* FeTa2F12 (P-1): r²SCAN+U+rVV10 (remark: without LO-TO splitting) highest phonon wavenumber at q = 0 (without LO–TO splitting) 734 cm⁻¹
* CuAuS (Cmcm): r2SCAN (remark: without LO-TO splitting) highest phonon wavenumber at q = 0 (without LO–TO splitting) 395 cm⁻¹
* AgZnPS4 (I-4): r2SCAN (remark: without LO-TO splitting) highest phonon wavenumber at q = 0 (without LO–TO splitting) 533 cm⁻¹
* ZnGa2TeS3 (P1): r2SCAN (remark: without LO-TO splitting) highest phonon wavenumber at q = 0 (without LO–TO splitting) 344 cm⁻¹
* orthorhombic barium hydride: r2SCAN (remark: without LO-TO splitting) highest phonon wavenumber at q = 0 (without LO–TO splitting) 979 cm⁻¹
* RhAs2 (rhodium diarsenide) (P21/c): r2SCAN (remark: without LO-TO splitting) highest phonon wavenumber at q = 0 (without LO–TO splitting) 295 cm⁻¹
* BaPt(AsO4)2 (P-3): r2SCAN (remark: without LO-TO splitting) highest phonon wavenumber at q = 0 (without LO–TO splitting) 893 cm⁻¹
* SrCaB5O9Cl·H2O (P1): r2SCAN (remark: without LO-TO splitting) highest phonon wavenumber at q = 0 (without LO–TO splitting) 3491 cm⁻¹
* delta-Ho2Si2O7 (Pnma): r2SCAN (remark: without LO-TO splitting) highest phonon wavenumber at q = 0 (without LO–TO splitting) 1053 cm⁻¹
* Fe(CO3)(O2) (P1): r²SCAN+U+rVV10 (remark: without LO-TO splitting) highest phonon wavenumber at q = 0 (without LO–TO splitting) 1481 cm⁻¹
* laihunite (Fe3Si2O8): r²SCAN+U (remark: without LO-TO splitting) highest phonon wavenumber at q = 0 (without LO–TO splitting) 1028 cm⁻¹
* Ba2Ni3O8 (C2/m): r²SCAN+U (remark: without LO-TO splitting) highest phonon wavenumber at q = 0 (without LO–TO splitting) 659 cm⁻¹